Simulation summary

Task: estimate the GGA-PBEsol result for a substitutional P impurity at the O site (site 2 of 4) in monoclinic CaYO$_{4}$ [Cm] (doped with 25% phosphorus).
Answer: DOS near E$_{F}$ (about ±0.4 eV) 0.316 states/eV per atom

Q: What does GAM give for Br substituting for Se in a sheet of PtTa2S4Se2 (1 in 10)?
A: The DOS near E$_{F}$ (about ±0.4 eV) is 0.146 states/eV per atom.

Task: estimate the AM05 result for a substitutional Br impurity at the O site in hexagonal Zr$_{3}$O [P6$_{3}$22] (1/6 substitution).
Answer: DOS near E$_{F}$ (about ±0.4 eV) 0.727 states/eV per atom

Task: estimate the r²SCAN result for monoclinic La$_{6}$Au$_{3}$Cd$_{2}$Cu$_{10}$Sn$_{9}$ [C2] (intermediate pair).
Answer: DOS near E$_{F}$ (about ±0.4 eV) 0.400 states/eV per atom

Q: What does r²SCAN give for a neutral Ca vacancy (next to 2 Au and 5 Ga) in Ca4AuGa3 [Pmm2] (32-atom cell)?
A: The DOS near E$_{F}$ (about ±0.4 eV) is 0.624 states/eV per atom.

Q: What does HSE give for a neutral Zn vacancy defect (6-fold site) in monoclinic Ba$_{2}$Zn$_{3}$In$_{2}$ [C2/m] (28-site supercell)?
A: The DOS near E$_{F}$ (about ±0.4 eV) is 0.599 states/eV per atom.

Q: What does r2SCAN+rVV10 give for neutral interstitial B in cubic Ti$_{3}$Ir [Fm-3m] (32-site supercell)?
A: The DOS near E$_{F}$ (about ±0.4 eV) is 1.248 states/eV per atom.

Q: What does LDA give for the (0001) surface of Co2Se3 [R-3c] (7.7 Å film)?
A: The DOS near E$_{F}$ (about ±0.4 eV) is 0.612 states/eV per atom.

Q: What does vdW-DF-C09 give for a neutral Au vacancy defect (site 2 of 4) in triclinic Ca$_{3}$Au$_{8}$Si$_{3}$ [P-1] (28-site supercell)?
A: The DOS near E$_{F}$ (about ±0.4 eV) is 0.381 states/eV per atom.

Task: estimate the GGA-PBEsol result for a neutral Rh vacancy defect (next to 2 Pt, 6 Rh and 4 V) in orthorhombic VRh$_{2}$Pt [Ama2] (32-site supercell).
Answer: DOS near E$_{F}$ (about ±0.4 eV) 0.818 states/eV per atom

Task: estimate the HSE result for orthorhombic CaPd$_{2}$Sn [Pmmn].
Answer: DOS near E$_{F}$ (about ±0.4 eV) 0.341 states/eV per atom

Q: What does HISS give for a substitutional Li impurity at the Zn site (5-fold site) in tetragonal Ca$_{2}$Pt$_{4}$Zn$_{3}$Sn [P-4m2] (1/12 substitution)?
A: The DOS near E$_{F}$ (about ±0.4 eV) is 0.303 states/eV per atom.

Q: What does HSE give for orthorhombic Au$_{2}$Al [Cmc2$_{1}$]?
A: The DOS near E$_{F}$ (about ±0.4 eV) is 0.141 states/eV per atom.

Q: What does vdW-DF3-opt2 give for neutral Cu on the La site (12-fold site) in orthorhombic La$_{3}$PdCu$_{3}$ [Imm2] (35-site supercell)?
A: The DOS near E$_{F}$ (about ±0.4 eV) is 0.792 states/eV per atom.

Task: estimate the BEEF-vdW result for monoclinic PtCu$_{5}$ [C2/m].
Answer: DOS near E$_{F}$ (about ±0.4 eV) 0.338 states/eV per atom

Task: estimate the r²SCAN result for tetragonal Pd$_{9}$CuZn$_{2}$ [P4/mmm].
Answer: DOS near E$_{F}$ (about ±0.4 eV) 0.806 states/eV per atom

Q: What does HISS give for a neutral Mg vacancy in MgTi2Pd4Zn [R-3m] (32-atom cell)?
A: The DOS near E$_{F}$ (about ±0.4 eV) is 0.593 states/eV per atom.

Task: estimate the r²SCAN result for a substitutional N impurity at the O site (site 2 of 3) in monoclinic Ba$_{2}$Ir$_{3}$O$_{8}$ [C2/m] (1/16 substitution) (remark: doubtful: the average over energy may be far from the value at the Fermi level itself, and can even change the other way).
Answer: DOS near E$_{F}$ (about ±0.4 eV) 0.426 states/eV per atom

Q: What does HSE12 give for a substitutional Mn impurity at the Cu site (site 1 of 2) in hexagonal AgCu$_{6}$In [P-6m2] (1/18 substitution)?
A: The DOS near E$_{F}$ (about ±0.4 eV) is 0.190 states/eV per atom, the spin polarization around the Fermi energy is -4.46 %, the total spin magnetic moment of the cell is 4.48 μ_B and the maximum site-projected spin moment is 4.424 μ_B.

Task: estimate the HSE result for orthorhombic YRu$_{2}$GeC [Cmcm].
Answer: DOS near E$_{F}$ (about ±0.4 eV) 0.416 states/eV per atom

Q: What does HSE give for a substitutional Al impurity at the Ni site in orthorhombic TiNiP [Pnma] (1/8 substitution)?
A: The DOS near E$_{F}$ (about ±0.4 eV) is 0.400 states/eV per atom.

Task: estimate the GGA-PBEsol result for a substitutional Hf impurity at the La site (16-fold site) in monoclinic La$_{3}$Ir$_{7}$Pt$_{2}$ [C2/m] (1/9 substitution).
Answer: DOS near E$_{F}$ (about ±0.4 eV) 0.784 states/eV per atom

Task: estimate the r²SCAN result for neutral interstitial O in rhombohedral WB$_{2}$ [R-3m] (36-site supercell).
Answer: DOS near E$_{F}$ (about ±0.4 eV) 0.179 states/eV per atom

Task: estimate the HSE result for Al substituting for Fe (8-fold site) in Fe5Ge3 [P63/mcm] (1 in 20).
Answer: DOS near E$_{F}$ (about ±0.4 eV) 0.344 states/eV per atom, spin polarization around the Fermi energy -18.25 %, total spin magnetic moment of the cell 54.27 μ_B and maximum site-projected spin moment 3.196 μ_B